Computed values

r2SCAN-D4/SMD//B3LYP-D4 predicts that ZrO2 etching by aqueous HF2⁻ plus NH4⁺ (cluster Zr(OH)3-OZr(OH)3, Zr-O bond broken) (3 more waters included explicitly, 1 mol dm⁻³ etchant with its components already associated, metal first takes up the new ligand) (remark: this method missed its lab check; includes the metal's uptake of water; the metal may hold too few waters; forms with a further bridge, which can be much lower, were left out) has a complexation free energy at 25 °C (reactant complex minus separated reactants) of -69.0 kJ mol⁻¹, a ΔG‡(TS1) vs. separated reactants (Zr–F formation, 25 °C) of -58.1 kJ mol⁻¹, a free energy of intermediate 1 (bond not yet cleaved, new ligand other than water bound to the metal) at 25 °C with respect to the separated reactants of -117.1 kJ mol⁻¹, a second-transition-state Gibbs free energy relative to the reactant asymptote, Zr-F forms and Zr-O breaks, 25 °C of -85.2 kJ mol⁻¹, a Gibbs free energy of the second intermediate (bond intact, new non-water ligand on the metal) relative to the separated reactants at 25 °C of -147.2 kJ mol⁻¹ and a free energy of the third transition state (2 hydrogen transfers) relative to the isolated reactants at 25 °C of -121.7 kJ mol⁻¹.
r2SCAN+rVV10//rev-vdW-DF2 predicts that the elementary step Si3H8* → SiH3SiH2SiH2* + H* on NiSi(111) (Ni/Si termination, CH2CHCH2 precoverage 1.7 nm⁻²) (cell cross-section 1.16 nm^2) (remark: the same calculation in rev-vdW-DF2 missed its lab check on clean surfaces' barriers; the saddle has no imaginary mode on a rigid slab; the saddle is mainly another motion than the bond's breaking) has an ETS − EIS, with the adsorbed reactant as initial state of 0.09 eV and a reverse barrier height, Eb,rev, from products at infinite separation on the surface of 1.52 eV.
DFT-r2SCAN gives an O atom (bonded to 2 In and 1 Ga; to 3 In without the defect; 3.26 Å from the defect) at interstitial H (charge +1; as a hydroxyl; nearest metals Ga at 2.7 Å, Ga at 2.7 Å, In at 2.8 Å, In at 2.8 Å and In at 3.0 Å) in In-Ga-Zn oxide (amorphous, 4:1:1 metal atomic ratio) (remark: such values missed their lab check; a learned potential made the glass; the sign means little, as η is near 1) a ¹⁷O quadrupolar coupling constant C_Q of 2.89 MHz and a ηQ of 0.93.
HSE06-D3(BJ)//r2SCAN+rVV10 gives the ligand transfer F* + BCl3 → Cl* + BFCl2, which hands Cl to a top Sn atom (originally bonded to 6 F; already with 2 Cl in place of as many F) on SnF4(001) (1.65 nm² cell) (remark: not checked against measurements; the product has a lower form) a reaction energy from the separated reactants to the separated products of 0.14 eV.
DFT-r2SCAN gives the metal with the most spin at an O vacancy holding one H (charge 0; with one electron trapped on metals) in amorphous In-Zn-O with In:Zn = 1:5 (remark: not checked against measurements; a learned potential made the glass; this method's Ga and In couplings were 30 to 70% too small in two measured radicals; the isotropic part lacks core polarization; such forms are almost never the stable ones; most sites may ionize in a larger cell; some sites aren't minima in HSE06; some sites have a separate and much higher structure than the next lower charge's) an A_iso for ¹¹⁵In (mean, 6 In sites) of 3093 MHz, a ¹¹⁵In isotropic hyperfine parameter a_iso (lower end of the range over 6 sites where that metal is In) of 1024 MHz, a ¹¹⁵In isotropic hyperfine constant A_iso (highest of the 6 sites at which that atom is In) of 6238 MHz and a 1σ of the ¹¹⁵In Fermi-contact hyperfine coupling across 6 sites where that is In of 1834 MHz.
DFT-r2SCAN gives Fe on the Ga site adjacent to Li on the Ga site in gallium nitride (GaN) (charge -2, Cs symmetry, local vibrational mode: the 3rd highest of 9, mainly a stretch of N-Li, in a phonon gap) (remark: its lab check passed, but had no case like this) a harmonic ¹⁴N → ¹⁵N isotope shift for an N atom 2.02 Å from the defect Li atom of -3.9 cm⁻¹.
ωB97M-V//r2SCAN+rVV10 predicts that acetylacetone (enol) adsorbed on α-cristobalite SiO2(101) with 4.9 Si-H per nm² (coverage 0.61 per nm², reacted: C5H9O2 (with H from the surface, on Si)) (remark: not checked against measurements; other products may be lower) has a ΔE_ads, reactive, from the gas phase (exothermic < 0) of -1.72 eV.
RPBE//r2SCAN+rVV10 predicts that the etch step (*N)(*O)2Si(NH2) + HF(g) + NH3(g) → (*O)2SiF(NH2) + *NH + NH3(g) (HF breaking the Si-N back bond, with NH3 as the proton's relay) on amorphous Si2N2O with NH2, OH and NH surface densities of 1.7, 3.4 and 3.4 nm⁻², respectively (Si site with initial bond lengths Si-O 1.63, 1.64 Å and Si-N 1.71, 1.72 Å, breaking the 1.72 Å bond, 1.18 nm² cell) (remark: r2SCAN+rVV10 missed its lab check on barriers; a higher saddle may lie on the way; a proton is already shared or passed in the adsorbed state; its edge-sharing tetrahedra may be unusually reactive; one patch of a glass that a learned potential made; one site of one small amorphous model; other bonds change too; the surface is metastable, as it has a lower form) has an E(TS) − E(adsorbed reactants) of 1.41 eV.
binary-encounter-Bethe (BEB) theory on G0W0 levels//ωB97X-D3(BJ) gives gaseous GaHCl (name: chlorohydridogallium) (remark: not checked against measurements) a total EI cross section (70 eV) of 7.24 Å², a total EI cross section (100 eV) of 6.92 Å², a total EI cross section (200 eV) of 5.51 Å², a total EI cross section (500 eV) of 3.40 Å² and a total EI cross section (1000 eV) of 2.14 Å².
harmonic transition-state theory on r2SCAN+rVV10//rev-vdW-DF2 predicts that *MoOF4 → *MoOF3 + *F on Mo(110) predosed with oxygen to 10.7 atoms nm⁻² (cell cross-section 1.12 nm^2) (remark: the same calculation in rev-vdW-DF2 missed its lab check on clean surfaces' barriers; the layer has a lower arrangement that the search missed; the layer rearranges into a higher form than its reference, and a lower one may exist) has a log10(reaction probability per collision from the gas) at 300 °C, site blocking by the layer ignored of 0.0.
DD-RSH-CAM gives Zr on the Ga site in ordered Ga0.75Al0.25P (No. 215) (alloy with an ordered atomic arrangement) (remark: less sure for a partly filled d or f shell; this method missed its lab check) a (+1/0) CTL above the VBM of 1.51 eV and a (+1/0) CTL below the CBM of 0.87 eV.
r2SCAN on HSE06 geometries predicts that Ta on the Hf site adjacent to Zr on the Hf site in hafnium oxide (HfO2) (No. 29) (charge -1, spin 1, about C1 symmetry, nucleus: O with 2 Hf at 2.08 to 2.09 Å and 1 Ta at 2.12 Å, 2.12 Å from the atom with the most spin) (remark: the electron may be partly the host's own; in a test radical the isotropic part was over 25% off the all-electron value) has a ¹⁷O A_iso of 0.04 MHz and a ¹⁷O anisotropic hfi parameter (A∥ − a)/2 of 0.95 MHz.
PBEsol ΔSCF on r2SCAN geometries predicts that Al on Zn's site next to In on Zn's site in zinc-blende ZnSe (F-43m) (charge 0, atom: Al with 4 Se at 2.45 to 2.58 Å and 1 In at 2.76 Å, part of the defect) (remark: such values missed their lab check, which had only other elements) has a ΔEB(Al 2p) relative to Al_Zn (q = +1) of -0.70 eV.
DFT-r2SCAN predicts that an O atom (neighbours Zn at 1.95 Å (which has 3 O), Zn at 1.97 Å (4 O), Zn at 2.05 Å (4 O), Zn at 2.10 Å (4 O); 2.95 Å from the defect) at an O vacancy holding one H (charge +1; as H on metal; the missing O was bonded to 2 Ga and 1 Zn; nearest metals Ga at 1.9 Å, Ga at 2.0 Å, Zn at 2.6 Å, Zn at 3.0 Å and Zn at 3.4 Å) in amorphous Ga-Zn-O with Ga:Zn = 1:5 (remark: not checked against measurements; a learned potential made the glass; without the cell's charged background, about 0.2 eV higher per unit of positive charge; with the core hole its sign may differ) has an O 1s XPS binding energy shift (initial-state approximation) referenced to the mean of all O sites in the defect-free film of 0.45 eV and an initial-state O 1s core-level binding energy shift relative to the same atom in the defect-free structure of 0.48 eV.
r2SCAN+rVV10 gives the band of the torsion of OH bonded to Si (mixed with the motion of the slab's own bonds; 2 modes per cell) at the reacting site before the step O-H* + MoO2Cl2 → O-MoO2Cl* + HCl on (0001)-oriented SiC (4H polytype) with one OH bonded to each uppermost silicon atom (supercell cross-section 1.0 nm²) (remark: an idealized termination; less sure, as it couples to atoms that were held) an ω_harm (intensity-weighted mean) of 613 cm⁻¹.
r2SCAN+rVV10 gives the tetragonal (P42/nmc) phase of Hf0.5Zr0.5O2 doped with Pr on 6.25% of cation sites, with 1.56% of the O sites vacant for charge compensation (stress-free, Hf15Zr15Pr2O63 SQS supercell, one configuration) (remark: not checked against measurements; the tetragonal cell is distorted, and is tetragonal only on average) a smallest pseudocubic lattice constant of 5.102 Å, a pseudocubic lattice parameter bpc, with apc ≤ bpc ≤ cpc of 5.109 Å and a longest pseudocubic axis of 5.205 Å.
HSE06 ΔSCF gives an O atom (bonded to 1 Hf at 2.01 Å and 2 Zr at 2.18 to 2.20 Å; 2.7 Å from the defect's centre; 1.9 Å into the amorphous Hf0.5Zr0.5O2 from the SiO2/Hf0.5Zr0.5O2 interface nearest the channel's lower face) at an O vacancy (charge 0; 2.8 Å into the amorphous Hf0.5Zr0.5O2 from the SiO2/Hf0.5Zr0.5O2 interface nearest the channel's lower face) in a stack of Hf0.5Zr0.5O2/SiO2 gate stack on Si(001) (remark: atoms' shifts narrowly missed their lab check; one small model of the interface; includes this model's interface dipole) a ΔBE of O 1s (reference: mean line inside the a-SiO2 on top of the channel, defect absent) of -1.86 eV.
HSE06 ΔSCF on r2SCAN+rVV10 geometries gives a Ti atom (in I3Ti; bonded to 3 I, and to Cl of the surface) of reacted TiI4 (split into ClI3Ti (with Cl from the slab, with no bond to the surface) and I (on Si)) on chlorine-passivated Si(100)-2×1 surface with a single Cl on every dimer atom (surface coverage 0.85 nm⁻²) (remark: its lab check passed, but had no case like this; its calibration, in a metal, may not carry over; other products may be lower; less sure, as electrons probably drifted into a level that the hole pulls down; less sure for a transition metal in a compound) a Ti 2p3/2 binding energy (referenced to the vacuum level of the adsorbate-free surface, calibrated to one measured line) of 462.44 eV.
PBEsol on r2SCAN geometries gives Pd migration by the vacancy mechanism in TaC (Fm-3m) (on C's site, paired with a vacancy of C) (remark: not checked against measurements; activation energies built on it missed their lab check) a migration energy for three-dimensional diffusion of 3.20 eV and an energy of the highest solute–vacancy exchange transition state above the lowest-energy solute–vacancy pair of 2.78 eV.
DFT-PBEsol gives anatase TiO2:Sb,N (1 Sb replacing Ti, 1 N replacing O, 16-formula-unit cell) (minimum-energy configuration among those sampled, fully optimized, Pm symmetry, axes as in undistorted anatase, ordered a ≤ b) (remark: the same calculation in r2SCAN+rVV10 missed its lab check) a wavenumber of the soft transverse optical phonon polarised along a of 238 cm⁻¹, a soft-mode frequency along the b axis of 235 cm⁻¹, a soft-mode frequency along the c axis of 311 cm⁻¹, a soft-mode fraction of the ionic dielectric constant along a of 0.60, a soft-mode share of the b-axis lattice permittivity of 0.63 and a soft-mode share of the c-axis lattice permittivity of 0.15.
PBEsol on HSE06 geometries gives O on the N site adjacent to a B vacancy in c-boron nitride (charge 0, spin 1, about C3v symmetry, nucleus: B with 4 N at 1.56 Å, 2.88 Å from the atom with the most spin, mean of 6 alike) an isotropic component of the boron-11 hyperfine interaction of -0.92 MHz, a dipolar hyperfine coupling T of ¹¹B (A∥ = a_iso + 2T) of 0.33 MHz, a CQ(¹¹B) of -0.04 MHz and a Voronoi spin population of the atom of -0.001 electrons.
LAK on r2SCAN geometries gives an O atom (bonded to 4 In at 2.06 to 2.24 Å) in amorphous In-Ga-O with In:Ga = 3:1 (quenched sample no. 7, free of defects) (remark: such values missed their lab check; a learned potential made the glass) a ¹⁷O quadrupolar coupling constant C_Q of -1.98 MHz.
DFT-r2SCAN predicts that interstitial H near the interface of HfO2/SiO2 on Si(001) (4.8 Å into the amorphous HfO2 from interface 2, the first interface of SiO2 with HfO2, bonded to 1 O at charge +1, bonded to 3 Hf at charge -1) (remark: one site in one model; one charge is only metastable; the same calculation in HSE06 missed its lab check) has a thermodynamic charge-state transition energy (+1/-1) from the top of the silicon valence band of -0.09 eV.
DFT-r2SCAN gives an O atom (bonded to 3 In and 1 Zn; 2.94 Å from the defect) at an O vacancy with one H 2.0 Å away (charge -1; as H on metal; the missing O was bonded to 3 In and 1 Ga; the metals nearest to the vacant site are Ga at 1.8 Å, In at 1.8 Å, In at 2.2 Å, In at 2.4 Å and Ga at 3.8 Å) in amorphous In-Ga-Zn oxide (In:Ga:Zn = 3:2:1) (remark: such values missed their lab check; a learned potential made the glass; it may ionize in a larger cell; metals trap two of the electrons, and in HSE06 such forms are almost never as stable as charge +1) a ¹⁷O quadrupolar coupling constant C_Q of 3.93 MHz and a ηQ of 0.28.